DFT results

Cd2 O1 Se1 (space group I-42d), (110)-oriented surface, 3.9 Å thick by DFT-LDA (remark: doubtful: it includes the strain energy of another functional's geometry) => surface energy σ 0.48 J/m^2
Al2 Ca1 Ga1 (space group Pnma), (001)-oriented surface, 16.9 Å thick by HSE06 hybrid DFT (remark: doubtful: it includes the strain energy of another functional's geometry) => surface energy σ 0.93 J/m^2
Ge3 Nb4 Ti1 (space group I4/mcm), (100)-oriented surface, 10.1 Å thick by r2SCAN meta-GGA => surface energy σ 2.46 J/m^2
Hf3Cu (space group P4/mmm), (110) surface, 4.4 Å film by rev-vdW-DF2 (remark: doubtful: it includes the strain energy of another functional's geometry) => surface energy σ 1.88 J/m^2
Ti5 W1 Zn2 (space group I4/mmm), (100)-oriented surface, 11.3 Å thick by HISS (remark: doubtful: it includes the strain energy of another functional's geometry) => surface energy σ 2.32 J/m^2
UNiSb2 (space group P4/nmm), (100) surface, 8.6 Å film by vdW-DF2 (remark: doubtful: it includes the strain energy of another functional's geometry) => surface energy σ 0.59 J/m^2
Al2 Cu5 (space group R-3m), (10-11)-oriented surface, 11.5 Å thick by r2SCAN meta-GGA (remark: doubtful: the cells may differ in a second way, such as a distortion that only some of them made, so their differences needn't come from the stated change) => surface energy σ 1.26 J/m^2
B1 Ru3 (space group Cmcm), (110)-oriented surface, 10.6 Å thick by PET-OMAD-S (machine-learned potential) => surface energy σ 3.54 J/m^2